Calculated properties

SiHI2 adsorbed on Ru/Si-terminated CsCl-type RuSi(110) precovered with 12.3 O per nm², 0.97 nm² cell by rev-vdW-DF2 (remark: the surface itself rearranges; the layer rearranges into a lower form than its reference; the search may have missed a lower arrangement of the layer; may include a further rebuilding of the surface) => minimum bond length from adsorbed-species silicon to surface ruthenium 2.37 Å, minimum Si(ads)-Si(surf) bond distance 2.87 Å, minimum bond length from adsorbed-species iodine to surface ruthenium 2.99 Å, longest I–Si bond in the adsorbed species 2.74 Å, intra-adsorbate Si–H bond length 1.49 Å
SiH4 coadsorbed with acac on Ru(10-15) (acac preadsorbed at 1.8 nm⁻²), 1.69 nm² cell, acac: acetylacetonate by rev-vdW-DF2 (remark: an adsorbed state may be short-lived; it may split as it lands) => minimum bond length from adsorbed-species silicon to surface ruthenium 2.37 Å, minimum bond length from adsorbed-species hydrogen to surface ruthenium 1.69 Å, longest Si–H bond in the adsorbed species 1.86 Å